Calculated properties

Task: estimate the HSE result for the Hf–H complex (Hf_Y–H_i) in cubic Y2O3 in #206 (charge -1, spin 1/2, on the Y site with 6 O at a mean 2.28 Å, about C1 symmetry, nucleus: Y with 6 O at 2.25 to 2.38 Å, 3.8 Å from the atom with the most spin) (remark: hardly checked against measurements for such a metal; the orbital term is left out, and may be large; the isotropic part lacks core polarization).
Answer: principal ⁸⁹Y hyperfine value (smallest in size) -27.9 MHz, principal ⁸⁹Y hyperfine value (middle in size) -29.1 MHz and principal ⁸⁹Y hyperfine value (largest in size) -38.6 MHz